Calculated properties

Compound, Space group, Case, Method, Remark, Result
triclinic Hf2MoO6, No. 2, "substitutional iron impurity at the molybdenum site (Fe_{Mo}), 1/4 substitution", DFT (PBEsol), -, net magnetic moment of the simulation cell (spin only) 8 μ_B; highest spin magnetic moment among all atomic sites 3.416 μ_B
tetragonal GdVO4, No. 141, "substitutional silicon impurity at the oxygen site (Si_{O}), x_Si = 12.5%", r2SCAN meta-GGA, -, net magnetic moment of the simulation cell (spin only) 16 μ_B; highest spin magnetic moment among all atomic sites 6.928 μ_B
Ga2Te5, I4/m, "Cr substituting for Te (4-fold site), 1 in 20", DFT (PBEsol), -, net magnetic moment of the simulation cell (spin only) 4 μ_B; highest spin magnetic moment among all atomic sites 3.389 μ_B
tetragonal Hf4MnRh3, No. 123, "substitutional cobalt impurity at the rhodium site (Co_{Rh}) (next to 8 Hf and 6 Rh), 1/12 substitution", DFT (PBEsol), doubtful, net magnetic moment of the simulation cell (spin only) 0.879 μ_B
double perovskite Sr2AlTaO6, Fm-3m, "Pt substituting for Ta, 1 in 4", SCAN, -, net magnetic moment of the simulation cell (spin only) 1 μ_B; highest spin magnetic moment among all atomic sites 0.363 μ_B
langasite-type Pb3Mn3P2TeO14, -, "substitutional germanium impurity at the phosphorus site (Ge_{P}), 1/4 substitution", r²SCAN+rVV10, not the ground state, net magnetic moment of the simulation cell (spin only) 29 μ_B; highest spin magnetic moment among all atomic sites 4.252 μ_B
Cd2SnSiO6, R3, "neutral Cd-on-Sn antisite, 40-atom cell", DFT (PBEsol), -, net magnetic moment of the simulation cell (spin only) 2 μ_B; highest spin magnetic moment among all atomic sites 0.215 μ_B
Ru7Ir3, P-6m2, "Fe substituting for Ru (site 4 of 4), 4.76% Fe", r2SCAN meta-GGA, doubtful, net magnetic moment of the simulation cell (spin only) 2.098 μ_B
MnZnF4, Pnc2, "neutral Zn-on-Mn antisite, 24-atom cell", r2SCAN meta-GGA, not the ground state, net magnetic moment of the simulation cell (spin only) 15 μ_B; highest spin magnetic moment among all atomic sites 4.404 μ_B
rhombohedral Ba2SrB2O6, No. 166, "substitutional yttrium impurity at the strontium site (Y_{Sr}), 1/4 substitution", DFT (PBEsol), doubtful, net magnetic moment of the simulation cell (spin only) 0.480 μ_B; highest spin magnetic moment among all atomic sites 0.015 μ_B
sinoite (Si2N2O), -, "substitutional niobium impurity at the silicon site (Nb_{Si}), 1/16 substitution", DFT-LDA, -, net magnetic moment of the simulation cell (spin only) 1 μ_B
monoclinic Na3Mn2SbO6, No. 12, "neutral antimony vacancy (V_{Sb}), supercell size: 48 atoms", r2SCAN meta-GGA, -, net magnetic moment of the simulation cell (spin only) 1 μ_B; highest spin magnetic moment among all atomic sites 4.379 μ_B
monoclinic ordered Ga0.625Al0.375P, No. 6, "substitutional tin impurity at the phosphorus site (Sn_{P}) (site 1 of 8), 1/16 substitution", TASK, "doubtful: the moment doesn't fit the electron count, so bands are partly filled on this k-mesh", net magnetic moment of the simulation cell (spin only) 0.578 μ_B; highest spin magnetic moment among all atomic sites 0.181 μ_B
β-GaSe, P63/mmc, "Fe substituting for Ga, 1 in 16", rev-vdW-DF2, "doubtful: the moment doesn't fit the electron count, so bands are partly filled on this k-mesh", net magnetic moment of the simulation cell (spin only) 3.465 μ_B; highest spin magnetic moment among all atomic sites 3.004 μ_B
tetragonal Mo2RuAl5, No. 123, "substitutional iron impurity at the ruthenium site (Fe_{Ru}), 1/4 substitution", LDA+SOC, doubtful, net magnetic moment of the simulation cell (spin only) 1.43 μ_B
wolframite-type NiMoO4, P2/c, "La substituting for Mo, 1 in 4", r²SCAN+rVV10, not the ground state, net magnetic moment of the simulation cell (spin only) 5 μ_B; highest spin magnetic moment among all atomic sites 1.628 μ_B